DFT results

Crystal & Space group & Case & Method & Remark & Threshold Xe ion energy for any lasting displacement damage [eV] & Knock-on threshold E$_{th}$ (incident electron energy, any stable defect) [keV] \\
\hline
SiGe & #216 & lattice Si atom given an initial recoil energy, [0.34 0.92 -1] knock-on in a 144-atom cell at 0 K, 4-fold coordinated by Ge, launched 49° from the vector to a bonded neighbour, initial line of flight passing 1.0 Å from the Si atom 3.8 Å ahead & r2SCAN molecular dynamics & not checked against measurements; from the kinematics of one head-on collision with a free atom & 17.9 & 119 \\
HfO$_{2}$ & - & lattice O atom given an initial recoil energy, monoclinic baddeleyite structure, axes a < b < c, β = 99°, bonded to 3 Hf, 192-atom cell at 0 K, kicked along [-1 -0.35 0.36], 68° from pointing at a bonded neighbour, on a line that passes 0.8 Å from the Hf atom 3.5 Å ahead & r2SCAN molecular dynamics & this method missed its lab check in oxides; from the kinematics of one head-on collision with a free atom & 88.3 & 207 \\
Si$_{3}$N$_{4}$ & - & lattice N atom given an initial recoil energy, β-Si$_{3}$N$_{4}$ lattice, site off the triad axes, 3-fold coordinated by Si, cell size 182 atoms, temperature 0 K, [-0.5 1 -0.5 -0.02] recoil aimed 62° off a bonded neighbour, N atom at a lateral offset of 0.0 Å and a forward distance of 4.8 Å & r2SCAN molecular dynamics & not checked against measurements; from the kinematics of one head-on collision with a free atom & 81.5 & 157 \\
AlN & P63mc & recoiling N atom, wurtzite structure, bonded to 4 Al, 192-atom cell at 0 K, kicked along [0.45 -1 0.55 0.56], 32° from pointing at a bonded neighbour, on a line that passes 1.0 Å from the Al atom 1.6 Å ahead & r2SCAN molecular dynamics & not checked against measurements; from the kinematics of one head-on collision with a free atom & 62.0 & 123 \\
Si & #227 & lattice Si atom given an initial recoil energy, [0.84 -0.49 -1] recoil in a 144-atom cell at 0 K, 4-fold Si coordination, launched 15° from the vector to a bonded neighbour, initial line of flight passing 0.6 Å from the Si atom 2.3 Å ahead & r2SCAN molecular dynamics & not checked against measurements; may be too low, as the damage wasn't relaxed; from the kinematics of one head-on collision with a free atom & 23.6 & 153 \\
Al$_{2}$O$_{3}$ & - & lattice Al atom given an initial recoil energy, corundum phase, site bonded to 6 oxygen atoms, 190-atom box at 0 K, knock-on in the [0.05 0.95 -1 -0.04] direction, 38° from head-on with a bonded neighbor, initial line of flight missing the oxygen atom 4.3 Å ahead by 0.8 Å & r2SCAN molecular dynamics & this method missed its lab check in oxides; from the kinematics of one head-on collision with a free atom & 29.0 & 173 \\